Calculated properties

1. InLaSe₂ (#225): HSEsol E_f -1.37 eV/atom
2. SbBO₃ (#14), spin polarization neglected: r2SCAN volumetric mass density 4.16 g/cm³, energy of cohesion 5.38 eV/atom
3. lithium osmate (#173): r2SCAN volume 10.4 Å³ per atom
4. AsCl₆ (#12): r2SCAN+D4 net magnetization 0.00 μB/atom
5. Co₂BaO₄ (#36): r2SCAN+U net magnetization 0.00 μB/atom
6. strontium lanthanum aluminate (#107): r2SCAN+U E_f -3.53 eV/atom
7. K₃TeF (#221): r2SCAN with spin-orbit coupling ΔSO (r2SCAN+SOC) 0.695 eV, VBM spin splitting (r2SCAN) 0.000 meV, Rashba spin-orbit coupling strength at the top of the valence band in r2SCAN 0.00 eV Å, conduction-band-edge spin splitting calculated with r²SCAN 0.000 meV, CBM Rashba splitting parameter calculated with r²SCAN 0.00 eV Å
8. Ca3Ni4Ga4 (I-43m): r2SCAN net magnetization 0.00 μB/atom
9. Ni₃Zn₂TeO₈ (#166): r2SCAN volume 10.9 Å³ per atom
10. Ti3FeB5 (P-3m1): r2SCAN (remark: the magnetic order is undecided) net magnetization 0.00 μB/atom
11. Co₂O₅P (#15): r2SCAN+U E_f -1.83 eV/atom
12. AlTiSi (#63): r2SCAN volumetric mass density 3.83 g/cm³, decomposition energy ΔEd (compound minus competing phases) 55 meV/atom, energy of cohesion 4.82 eV/atom, density of states at the Fermi level 0.37 per eV per atom
13. Mg₅Lu₂S₈ (#71): HSE06 theoretical band gap 3.20 eV
14. Hg₂RbF₃ (#123): HSE06 E_f -1.62 eV/atom
15. AgLuS₂ (#166): r2SCAN+rVV10 volumetric mass density 7.08 g/cm³, decomposition energy ΔEd (compound minus competing phases) 22 meV/atom, energy of cohesion 4.97 eV/atom
16. TiKS₂ (#194): r2SCAN volumetric mass density 2.99 g/cm³, energy of cohesion 4.45 eV/atom, density of states at the Fermi level 0.29 per eV per atom